1. OH-terminated amorphous HfO2 (6.7 OH nm⁻²), O atom (bonded to S; accepting an H bond from O) of intact adsorbed SO2, coverage 0.84 per nm²: r2SCAN ΔSCF on r2SCAN+rVV10 geometries (remark: its lab check passed, but had no case like this; one small patch, and a learned potential made the glass) core-level O 1s binding energy (from the vacuum level of the adsorbate-free surface, calibrated to one measured line) 535.63 eV, core-level O 1s binding-energy shift (relative to the substrate's own line) 1.28 eV, initial-state part of the O 1s shift (relative to the substrate's own line) 0.37 eV, final-state (screening) part of the O 1s shift (relative to the substrate's own line) 0.91 eV